As4Cd2Ge (space group Pnma), Au substituting for Cd (AuCd), 1 of 8 replaced; DFT (r2SCAN); cell parameter a: 7.259 Å; lattice parameter b: 7.426 Å; lattice parameter c: 12.69 Å; average distance from the dopant site to its 4 nearest neighbors: 2.628 Å; volume change per atom: -1.482 %
ordered W0.5Mo0.5Se2 (space group R3m), P substituting for Se (PSe) (site 4 of 4), 1 of 16 replaced; r²SCAN+rVV10; cell parameter a: 3.312 Å; lattice parameter c: 38.53 Å; average distance from the dopant site to its 3 nearest neighbors: 2.401 Å; volume change per atom: -1.689 %
CHf4N3 (space group P4/mmm); DFT (r2SCAN); cell parameter a: 3.221 Å; lattice parameter c: 9.110 Å; density ρ: 13.49 g/cc; average nearest-neighbor distance: 2.253 Å; min. internuclear distance: 2.244 Å
InGaZnO4 (space group R3m), Mn substituting for Zn, 1 in 4; hybrid DFT (HSE06); cell parameter a: 3.319 Å; lattice parameter c: 25.88 Å; average distance from the dopant site to its 4 nearest neighbors: 2.055 Å; volume change per atom: 0.851 %
CrRh2Sn (space group P4/mmm); DFT (PBEsol); cell parameter a: 4.101 Å; lattice parameter c: 3.559 Å
Bi3Pt2Te (space group P-3), Pd substituting for Pt (PdPt) (next to 6 Bi), 1 of 12 replaced; DFT (r2SCAN); cell parameter a: 8.161 Å; lattice parameter c: 5.628 Å; average distance from the dopant site to its 6 nearest neighbors: 2.745 Å; volume change per atom: 0.026 %
CoSiTi (space group P31m), Re substituting for Si (ReSi) (next to 6 Co and 3 Ti), 1 of 9 replaced; DFT (r2SCAN); cell parameter a: 5.982 Å; lattice parameter c: 3.751 Å; average distance from the dopant site to its 9 nearest neighbors: 2.469 Å; volume change per atom: 1.630 %
Al2InZn2, (100) film, roughly 10 angstroms thick, using the ordered phase's crystallographic axes; DFT (PBEsol); cell parameter a: 3.965 Å; lattice parameter b: 11.52 Å; average nearest-neighbor distance: 2.614 Å; separation of the outermost nuclei along the surface normal: 8.068 Å
InPd (space group Pm-3m), vanadium substituting for In, 1 of 16 replaced; DFT (r2SCAN); cell parameter a: 3.259 Å; average distance from the dopant site to its 8 nearest neighbors: 2.830 Å; volume change per atom: -0.639 %
S3Sc2Zr (space group P6_3/mmc), Ti substituting for Zr (TiZr), 1 of 6 replaced; DFT (r2SCAN); cell parameter a: 3.591 Å; lattice parameter c: 18.91 Å; average distance from the dopant site to its 6 nearest neighbors: 2.577 Å; volume change per atom: -0.792 %
Bi4GeTe7 (space group P-3m1), Hg substituting for Bi (HgBi) (site 1 of 2), 1 of 12 replaced; r²SCAN+rVV10; cell parameter a: 4.350 Å; lattice parameter c: 24.46 Å; average distance from the dopant site to its 6 nearest neighbors: 3.428 Å; volume change per atom: -0.004 %
magnetite (Fe3O4) (space group Fd-3m), P substituting for O (PO), 12.5% P doping; DFT (r2SCAN) (remark: doubtful: the cells may be in different spin or electronic states, so their differences needn't come from the stated change); cell parameter a: 8.392 Å; average distance from the dopant site to its 4 nearest neighbors: 2.180 Å; volume change per atom: -2.135 %